Computed values

[PBE+D3(BJ)] ZrTiS4 [P-3m1]: elastic tensor component C44 = 15.52 GPa, Voigt-Reuss-Hill Poisson ratio ν_VRH = 0.199
[PET-OMat-S (machine-learned potential)] Sc5In2N7 [I4/mmm]: elastic tensor component C44 = 130.4 GPa, Voigt-Reuss-Hill Poisson ratio ν_VRH = 0.223, polycrystalline longitudinal sound velocity = 7.955 km s⁻¹, shear sound speed (polycrystalline) = 4.752 km s⁻¹, Debye temperature from elastic constants = 684.2 K